First-principles data

## rhombohedral BaSb2Fe2O7 (R32)
PBE+U results
formation energy per atom: -2.02 eV/atom

## trigonal Co2PdPtNi2 intermetallic (P3m1)
PBE+rVV10L results
net magnetization: 0.91 μB/atom

## trigonal ordered ZnS0.75Se0.25 (P3m1), +0.5% equibiaxial strain in (11-20)
PBEsol results
volume: 20.1 A^3/atom

## YSc2Al3N6 (C2/m), +2% biaxial strain in the (001) plane
PBEsol results
average electron effective mass: 0.37 m0

## hexagonal TiS (titanium sulfide) (P-6m2), -1% strain applied along the [0001] axis
GFN1-xTB (tight binding) results
wavenumber of the lowest-lying optical phonon at the Brillouin zone centre (negative if imaginary): 245.8 cm^-1

## FeSe (iron selenide), nanosheet, in-plane εxx = εyy = +3%
PW91+SOC results
remark: doubtful
vacuum work function: 4.54 eV

## hexagonal Rb5AuSe3 (rubidium gold selenide) (P-62m)
PBE results
average electron effective mass: 0.25 m0

## cubic ordered Cd0.5Hg0.5Co2O4 (F-43m)
PBE results
calculated minimum vertical band gap: 0.541 eV

## tetragonal NaSb2NbO6 (P4mm)
SevenNet-l3i5 (machine-learned potential) results
wavenumber of the lowest-lying optical phonon at the Brillouin zone centre (negative if imaginary): -155.5 cm^-1

## AgGaS2 (Pmn21)
r2SCAN results
formation energy per atom: -0.53 eV/atom
lab value: AgGaS2 (I-42d): formation enthalpy -302.8 kJ/mol (298 K, EMF)

## La2FeAlO6 (P4/mmm)
r2SCAN results
remark: doubtful
net magnetization: 0.47 μB/atom

## LaAgSeTe (P21/c), on the lattice of LaAgSTe
PBE0@PBE results
calculated minimum vertical band gap: 1.984 eV

## rhombohedral CaFe4O8 (calcium iron oxide) (R-3m)
optB86b-vdW results
DOS within ~0.4 eV of EF: 0.684 states/eV per atom
spin polarisation in the vicinity of the Fermi level: -98.97 %
largest local magnetic moment (spin contribution): 1.435 Bohr magnetons

## rhombohedral SnCdTe2 (tin cadmium telluride) (R-3m), P = 3 GPa
revTPSS results
DOS within ~0.2 eV of EF: 0.259 states/eV per atom
average electron speed at the Fermi level: 6.760 10⁵ m/s

## PbSnCSe (R3m), at 2 GPa
r2SCAN results
average electron effective mass: 0.39 m0

## orthorhombic TiTaAl4 intermetallic (Amm2)
r2SCAN results
DOS within ~0.2 eV of EF: 0.377 states/eV per atom